First-principles data

Compound	Space group	Case	Theory	Remark	Result
InGaZnO4 (IGZO)	P2/m, No. 10	Co_Ga center, Ga and Zn ordered in rows, charge -1, spin 3/2, about Cs symmetry, nucleus: O with 1 Ga at 1.85 Å, 2 Zn at 1.95 to 2.19 Å and 1 Co at 2.02 Å, 2.02 Å from the atom with the most spin, mean of 2 alike	HSE	-	p-projected spin magnetization within the atom's PAW sphere 0.030 electrons
theta-aluminum oxide	-	Vac_O–Vac_O pair, charge -1, spin 1/2, on the O site with 3 Al at a mean 1.83 Å and the O site with 3 Al at a mean 1.79 Å, about C1 symmetry, nucleus: O with 4 Al at 1.79 to 2.07 Å, 2.07 Å from the atom with the most spin	HSE	-	p-projected spin magnetization within the atom's PAW sphere 0.019 electrons
anatase titanium dioxide	-	H_i–Al_Ti pair, charge +1, spin 1/2, about Cs symmetry, nucleus: Ti with 6 O at 1.85 to 2.08 Å, 2.08 Å from the atom with the most spin	HSE	a lower, rearranged state exists	p-projected spin magnetization within the atom's PAW sphere -0.003 electrons; d-projected spin magnetization within the atom's PAW sphere -0.021 electrons
monoclinic zirconium dioxide	-	Ta_Zr–Sr_Zr pair, charge 0, spin 1/2, about C1 symmetry, nucleus: O with 2 Zr at 2.04 to 2.10 Å, 1 O at 2.09 Å and 1 Sr at 2.38 Å, with the most spin	HSE	this charge is never the stable one	p-projected spin magnetization within the atom's PAW sphere 0.467 electrons
HfSiO4	I41/amd	Si on Hf's site next to interstitial H, charge +2, spin 1/2, about C1 symmetry, nucleus: O with 1 Si at 1.58 Å, 1 H at 1.81 Å and 1 Hf at 2.10 Å, 2.55 Å from the atom with the most spin	HSE	-	p-projected spin magnetization within the atom's PAW sphere 0.060 electrons
monoclinic HfO2	P21/c	La on Hf's site next to La on Hf's site, charge -1, spin 1/2, about C1 symmetry, nucleus: O with 3 Hf at 2.05 to 2.17 Å, 2.8 Å from the atom with the most spin	HSE	this charge is never the stable one	p-projected spin magnetization within the atom's PAW sphere 0.028 electrons
ordered Hf0.5Zr0.5O2	Pc, No. 7	Si_Hf–Si_Hf pair, polar orthorhombic phase, Hf and Zr in alternate (001) planes, charge -1, spin 1/2, about C1 symmetry, nucleus: O with 2 Zr at 2.09 to 2.31 Å and 2 Hf at 2.18 to 2.27 Å, 3.91 Å from the atom with the most spin	HSE	this charge is never the stable one	p-projected spin magnetization within the atom's PAW sphere 0.005 electrons
wurtzite gallium nitride	-	Vac_Ga–In_Ga pair, charge -2, spin 1/2, about Cs symmetry, nucleus: N with 3 Ga at 1.85 to 1.86 Å, 3.41 Å from the atom with the most spin, mean of 2 alike	HSE	-	p-projected spin magnetization within the atom's PAW sphere 0.022 electrons
wurtzite AlN	P63mc	S on N's site, charge 0, spin 1/2, about Cs symmetry, nucleus: N with 4 Al at 1.85 to 1.90 Å, 3.29 Å from the atom with the most spin	HSE	-	p-projected spin magnetization within the atom's PAW sphere 0.025 electrons
Si2N2O (disilicon dinitride oxide)	Cmc21, No. 36	N_O–B_Si pair, charge -1, spin 1/2, about C1 symmetry, nucleus: N with 1 B at 1.51 Å and 1 Si at 1.69 Å, part of the defect and with the most spin	HSE	-	p-projected spin magnetization within the atom's PAW sphere 0.530 electrons
cubic yttria	-	Vac_Y–N_O pair, charge -3, spin 1/2, on the Y site with 6 O at a mean 2.28 Å, about C1 symmetry, nucleus: N with 3 Y at 2.22 to 2.31 Å, part of the defect and with the most spin	HSE	-	p-projected spin magnetization within the atom's PAW sphere 0.520 electrons
h-boron nitride	-	H_i–Mg_B pair, at the measured lattice, charge +1, spin 1/2, about C1 symmetry, nucleus: N with 2 B at 1.44 Å and 1 Mg at 2.00 Å, with the most spin	HSE	-	p-projected spin magnetization within the atom's PAW sphere 0.406 electrons
rutile germania	P42/mnm, No. 136	Ga_Ge–Ga_Ge pair, charge 0, spin 1, about Cs symmetry, nucleus: O with 3 Ge at 1.89 to 1.90 Å, 2.61 Å from the atom with the most spin, mean of 2 alike	HSE	-	p-projected spin magnetization within the atom's PAW sphere 0.026 electrons
β-gallium(III) oxide	-	O_i–Zr_Ga pair, charge 0, spin 1/2, on the Ga site with 6 O at a mean 2.00 Å, about C1 symmetry, nucleus: O with 3 Ga at 1.84 to 1.94 Å, 2.19 Å from the atom with the most spin	HSE	this charge is never the stable one	p-projected spin magnetization within the atom's PAW sphere 0.112 electrons
zircon-type ZrSiO4	-	Vac_O–La_Zr pair, charge -2, spin 1/2, about Cs symmetry, nucleus: O with 1 Si at 1.69 Å and 2 Zr at 2.11 to 2.32 Å, 2.32 Å from the atom with the most spin	HSE	-	p-projected spin magnetization within the atom's PAW sphere -0.005 electrons
rutile SnO2	P42/mnm	Os on Sn's site, charge +3, spin 1/2, about D2h symmetry, nucleus: O with 3 Sn at 2.04 to 2.12 Å, 3.76 Å from the atom with the most spin, mean of 4 alike	HSE	-	p-projected spin magnetization within the atom's PAW sphere 0.016 electrons
α-quartz SiO2	P3221	Ga on Si's site next to Mg on Si's site, charge 0, spin 1/2, about C1 symmetry, nucleus: O with 1 O at 1.33 Å and 1 Mg at 2.13 Å, part of the defect and with the most spin	HSE	-	p-projected spin magnetization within the atom's PAW sphere 0.550 electrons
hexagonal La2O3	P-3m1	Zr on La's site next to interstitial O, charge 0, spin 1/2, about Cs symmetry, nucleus: O with 1 Zr at 2.02 Å, 1 O at 2.12 Å and 2 La at 2.47 Å, part of the defect, 2.12 Å from the atom with the most spin	HSE	this charge is never the stable one	p-projected spin magnetization within the atom's PAW sphere 0.385 electrons
wurtzite zinc oxide	P63mc, No. 186	Pd_Zn center, charge 0, spin 1, about Cs symmetry, nucleus: O with 3 Zn at 1.97 Å and 1 Pd at 2.14 Å, 2.14 Å from the atom with the most spin, mean of 2 alike	HSE	-	p-projected spin magnetization within the atom's PAW sphere 0.138 electrons